First-principles data

[rev-vdW-DF2] rhombohedral V₃Cr₃Pd₂ (R32, No. 155) (remark: doubtful): alloy formation enthalpy from the Pm3̄n parent compounds V₃Pd and Cr₃Pd = -7.665 meV atom⁻¹